First-principles data

ordered Ge₂.₅Si₀.₅N₄ in F4̄3m / PET-MAD-S 1.6 (machine-learned potential) / atomic volume 10 A^3/atom
Ti2Te3S, sheet, -3% biaxial strain in its plane / DFT (PBEsol) / average DOS within approximately ±0.2 eV of the Fermi level 0.716 states/eV per atom / energy difference ΔE with respect to the unstrained lattice 15.74 meV/atom / average in-plane stress σ_2D (+ tensile, − compressive) -2.579 N/m
NbO₄Ti in I4̄m2 / DFT (PBEsol) / atomic volume 12 A^3/atom
MgO₃Zr in I4/mcm / rVV10 / calculated band gap 1.8 eV